DFT results

crystal & space group & system & functional & remark & result \\
\hline
RuNiCuAl$_{3}$ & P4mm & - & PBEsol & - & calculated band gap E$_{g}$ 0.0 eV \\
Na$_{5}$InS$_{4}$ & P2$_{1}$/m & - & PBE0@PBE & - & calculated band gap E$_{g}$ 3.7 eV \\
ReBC & P63mc & - & PET-OMat-S (machine-learned potential) & - & cell volume per atom 9 A^3/atom \\
C15 LaNi$_{2}$ & - & - & PBE & without LO-TO splitting & ω$_{max}$(Γ) 209 cm-1 \\
TiSi & Cmmm & -2.4% biaxial strain in the (100) plane & PBEsol & without LO-TO splitting & ω$_{max}$(Γ) 385 cm-1 \\
KNaMgF$_{4}$ & I4mm & (001) in-plane biaxial strain of -3.6% & PBE+rVV10L & doubtful & harmonic average of the effective mass of holes over crystal directions 3.760 m0 \\
VW$_{3}$ & Cmmm & (001) in-plane biaxial strain of -1% & PBE & - & cell volume per atom 15 A^3/atom \\
Mg$_{2}$Cd$_{2}$S$_{3}$Se & Cmmm & (010) in-plane biaxial strain of -2% & PBEsol+D3(BJ) & - & elastic strain energy 9.769 meV per atom; mean in-plane stress (negative in compression) -4.399 GPa \\